DFT results

| Compound | Theory | Shortest Al–Cu bond length between adsorbate and surface [Å] | Shortest I–Cu bond length between adsorbate and surface [Å] | Internal Al-H bond length of the adsorbate [Å] | Longest intra-adsorbate Al-I bond length [Å] |
|---|---|---|---|---|---|
| Cu(111) with adsorbed AlHI<sub>2</sub> | rev-vdW-DF2 | 2.49 | 2.75 | 1.59 | 2.97 |